We ran r²SCAN on orthorhombic ZrNb2As (space group Cmcm) and found that its interband contribution to ε2 at 3 eV is 16 and its interband contribution to ε2 at 5 eV is 12.

We ran r²SCAN on orthorhombic Ca3Y3Sn4 (space group Amm2) and found that its average volume per atom is 29.6 Å³ per atom.

We ran r2SCAN+rVV10 on tetragonal Rb2KTaSe4 (space group I-42m) and found that its Rb-site Vzz is -6.85 ×10²¹ V/m², its asymmetry parameter η of the Rb EFG tensor is 0.20, its modulus of the rubidium nuclear quadrupole coupling e²Qq/h is 22.1 MHz, its highest ν_NQR(Rb) is 11.1 MHz, its K-site Vzz is -2.96 ×10²¹ V/m² and its asymmetry parameter η of the K EFG tensor is 0.00.

We ran r²SCAN on orthorhombic Hf3Cu4Ga4 (space group Immm) and found that its free-carrier plasma energy without interband screening is 3.54 eV, its minimum Drude plasma frequency over polarization directions is 3.21 eV, its position of the lowest plasmon resonance is 15.60 eV, its solar-weighted absorptance of an optically thick sample is 45 %, its luminous transmittance of a 10 nm thick film is 25 % and its spectral extent of optical hyperbolicity is 0.00 eV.

We ran r²SCAN on PdPt3Cu2 (space group P-3m1) and found that its free-carrier plasma energy without interband screening is 6.76 eV, its minimum Drude plasma frequency over polarization directions is 4.38 eV, its Q_LSP (−ε′/ε″) at 633 nm is 0.78, its solar-weighted absorptance of an optically thick sample is 26 %, its luminous transmittance of a 10 nm thick film is 23 % and its spectral extent of optical hyperbolicity is 0.00 eV.

We ran r²SCAN on Pd6SiSb2 (space group P-62m) and found that its lightness in the CIE L*a*b* color space is 82, its CIELAB a* (+ red, − green) is -2, its color parameter b* is 7 and its chroma C* is 8.

When tetragonal LiMgPdF6 (space group P42nm) is calculated with r²SCAN, the energy offset ΔE to the next same-spin valence band is 0.00 eV and the absolute energy difference between the majority- and minority-spin VBMs is 1.12 eV.

When Sr2CePaN4 (space group P2/m) is calculated with r²SCAN, the NN Pa–N separation is 2.29 Å, the NN Ce–N separation is 2.50 Å and the NN Sr–N separation is 2.68 Å.